First-principles data

We ran LDA+SOC on B2 AlRu and found that its density of states within about 0.2 eV of the Fermi level is 0.745 states/eV per atom and its mean Fermi velocity is 5.759 10⁵ m/s.
When Ag2CuIn in P3m1 (+2.25% [11-20]/[0001] shear strain) is calculated with r²SCAN, the density of states within about 0.2 eV of the Fermi level is 0.273 states/eV per atom, the mean Fermi velocity is 10.79 10⁵ m/s, the energy relative to the unstrained cell is 0.724 meV/atom and the shear stress is 0.663 GPa.
When InAlGe in P63/mmc (under an applied pressure of 4 GPa) is calculated with GGA-PBEsol (remark: doubtful), the density of states within about 0.2 eV of the Fermi level is 0.426 states/eV per atom.
We ran r²SCAN on LiZn in Pm-3m and found that its density of states within about 0.2 eV of the Fermi level is 0.291 states/eV per atom, its mean Fermi velocity is 11.73 10⁵ m/s and its energy relative to the Fd-3m structure is 88.15 meV/atom.